Crystal & Symmetry & Case & Method & Remark & Result \\
\hline
rhombohedral Zr$_{3}$C (11-20) & R-3m & 8.1-Å-thick slab & LDA & - & electronic density of states near the Fermi level (within about 0.2 eV) 1.165 states/eV per atom \\
trigonal Pt$_{2}$Ni$_{3}$Sn$_{4}$ (11-20) & P3m1 & 6.2-Å-thick slab & HSE06 & - & electronic density of states near the Fermi level (within about 0.2 eV) 0.349 states/eV per atom \\
monoclinic Y$_{2}$ZnSn (001) & P2$_{1}$/m & 7.9-Å-thick slab & r2SCAN & - & electronic density of states near the Fermi level (within about 0.2 eV) 1.180 states/eV per atom \\
cubic TaRu$_{2}$In (110) & Fm-3m & 6.7-Å-thick slab & r2SCAN & doubtful & electronic density of states near the Fermi level (within about 0.2 eV) 0.798 states/eV per atom \\
Pd6Ag2B & Fm-3m & (111) surface, 4.6 Å film & HSE12s & doubtful & electronic density of states near the Fermi level (within about 0.2 eV) 0.334 states/eV per atom \\
trigonal CoNi$_{2}$Ga$_{6}$ (10-10) & P-3m1 & 6.9-Å-thick slab & r2SCAN & doubtful & electronic density of states near the Fermi level (within about 0.2 eV) 0.503 states/eV per atom \\
Pb$_{8}$Te & - & (001) thin film, roughly 10 angstroms thick & rev-vdW-DF2 & - & electronic density of states near the Fermi level (within about 0.2 eV) 0.527 states/eV per atom \\
trigonal BaSi$_{2}$ & - & - & OFR2 & - & electronic density of states near the Fermi level (within about 0.2 eV) 0.299 states/eV per atom; ⟨v$_{F}$⟩ 5.412 10⁵ m/s \\
CoPt2 & Cmcm & - & PBEsol+SOC & - & electronic density of states near the Fermi level (within about 0.2 eV) 1.063 states/eV per atom; highest spin moment of any atom 1.863 Bohr magnetons; largest single-atom μ$_{orb}$ (magnitude) 0.066 Bohr magnetons \\
orthorhombic AgCu (001) & Cmmm & 9.6-Å-thick slab & LDA & doubtful: the k-mesh, or the interpolation on it, may be too coarse & electronic density of states near the Fermi level (within about 0.2 eV) 0.365 states/eV per atom \\
Cu$_{5}$Al & - & (10-10) thin film, thickness ≈ 8 Å, indexed as {11-20} in the underlying hexagonal cell, Ag substituted for the outermost Cu & PBEsol & - & electronic density of states near the Fermi level (within about 0.2 eV) 0.329 states/eV per atom \\
Pd2Bi & P-62m & (10-10) surface, 20.0 Å film & PBEsol & - & electronic density of states near the Fermi level (within about 0.2 eV) 0.497 states/eV per atom \\
hexagonal ScCuIn & P6$_{3}$/mmc & - & HISS & - & electronic density of states near the Fermi level (within about 0.2 eV) 0.453 states/eV per atom \\
YZrP2 & R-3m & (10-10) surface, 11.0 Å film & SOGGA & - & electronic density of states near the Fermi level (within about 0.2 eV) 0.519 states/eV per atom \\
hexagonal Zr$_{4}$AsN$_{2}$S (11-20) & P-6m2 & 8.4-Å-thick slab & LDA & - & electronic density of states near the Fermi level (within about 0.2 eV) 0.500 states/eV per atom \\
rhombohedral Sc$_{4}$RhInGa$_{2}$ (11-20) & R-3m & 7.1-Å-thick slab & optPBE-vdW & - & electronic density of states near the Fermi level (within about 0.2 eV) 0.892 states/eV per atom \\
hexagonal CaLaPd$_{4}$Ga$_{2}$ & P-6m2 & - & r2SCAN+SOC & - & electronic density of states near the Fermi level (within about 0.2 eV) 0.479 states/eV per atom \\
cubic La$_{2}$RuPd & Fm-3m & - & mBEEF & - & electronic density of states near the Fermi level (within about 0.2 eV) 0.541 states/eV per atom; ⟨v$_{F}$⟩ 4.132 10⁵ m/s \\
monoclinic Ca$_{2}$AuGe$_{2}$ (010) & C2/m & 4.4-Å-thick slab & PBEsol & - & electronic density of states near the Fermi level (within about 0.2 eV) 0.668 states/eV per atom \\
ScHf$_{2}$Zn$_{9}$ & - & (100) thin film, film thickness ~8 Å, plane indexed on the ordered lattice, Hg replacing the outermost Zn atoms & PBEsol & - & electronic density of states near the Fermi level (within about 0.2 eV) 0.726 states/eV per atom \\
tetragonal Ir$_{3}$RhIn$_{4}$ (100) & I4/mmm & 11.4-Å-thick slab & r2SCAN & - & electronic density of states near the Fermi level (within about 0.2 eV) 0.414 states/eV per atom \\
orthorhombic TiPt$_{2}$ (010) & Immm & 5.7-Å-thick slab & HSE03+SOC & - & electronic density of states near the Fermi level (within about 0.2 eV) 0.692 states/eV per atom \\
rhombohedral Sc$_{4}$IrCoNi$_{2}$ (11-20) & R-3m & 4.4-Å-thick slab & r2SCAN & - & electronic density of states near the Fermi level (within about 0.2 eV) 0.762 states/eV per atom \\
Na2IrO4 & C2/m & (001) surface, 5.2 Å film & TASK & - & electronic density of states near the Fermi level (within about 0.2 eV) 0.570 states/eV per atom; spin polarisation near the Fermi level 100 %; highest spin moment of any atom 0.486 Bohr magnetons \\
tetragonal Cu$_{8}$Al & I4/mmm & - & LDA & - & electronic density of states near the Fermi level (within about 0.2 eV) 0.325 states/eV per atom \\
ZrNbMn2 & P4/mmm & (110) surface, 6.5 Å film & optPBE-vdW & - & electronic density of states near the Fermi level (within about 0.2 eV) 1.146 states/eV per atom; spin polarisation near the Fermi level -44.21 %; highest spin moment of any atom 1.895 Bohr magnetons \\
CaRhSn$_{2}$ & - & (001) thin film, approximately 15 Å thick, with Ga on the outermost Sn sites & SCAN+rVV10 & - & electronic density of states near the Fermi level (within about 0.2 eV) 0.385 states/eV per atom \\
orthorhombic Mn$_{6}$Co$_{5}$Pt (001) & Immm & 18.2-Å-thick slab & r2SCAN & - & electronic density of states near the Fermi level (within about 0.2 eV) 0.675 states/eV per atom; spin polarisation near the Fermi level 57.10 %; highest spin moment of any atom 3.833 Bohr magnetons \\
CaMnSb2 & P4/nmm & - & HISS & not the ground state & electronic density of states near the Fermi level (within about 0.2 eV) 0.274 states/eV per atom; spin polarisation near the Fermi level 11.61 %; highest spin moment of any atom 4.404 Bohr magnetons \\
cubic Ti$_{4}$SnTe$_{8}$ (001) & F-43m & 11.2-Å-thick slab & PBEsol & - & electronic density of states near the Fermi level (within about 0.2 eV) 0.585 states/eV per atom; spin polarisation near the Fermi level 38.46 %; highest spin moment of any atom 0.533 Bohr magnetons \\
tetragonal Ca$_{5}$PdAg$_{4}$ (101) & P4/mmm & 14.1-Å-thick slab & r2SCAN & - & electronic density of states near the Fermi level (within about 0.2 eV) 0.533 states/eV per atom \\
hexagonal Ru$_{3}$Co & P6$_{3}$/mmc & - & PBEsol & - & electronic density of states near the Fermi level (within about 0.2 eV) 0.932 states/eV per atom \\